Simulation summary

With r²SCAN+D3(BJ), we obtain for ilmenite-type MgSnO3 in R-3 a mean atomic volume of 11.2 Å³/atom.